r2SCAN with half a core hole run on amorphous-phase InGaZnO4, O atom (neighbours Ga at 1.95 Å (which has 3 O), Ga at 1.96 Å (5 O), In at 2.06 Å (4 O); 2.37 Å from the defect) at an O vacancy (charge 0; the missing O was bonded to 2 In, 1 Ga and 1 Zn; nearest metals Ga at 1.4 Å, In at 2.0 Å, Zn at 2.5 Å, In at 2.7 Å and Zn at 3.2 Å) (remark: such values missed their lab check; a learned potential made the glass) finished: shift in the O K-edge absorption threshold with respect to the same atom without the defect = -1.08 eV, defect-induced shift of the same atom's O K-edge absorption centroid = -0.05 eV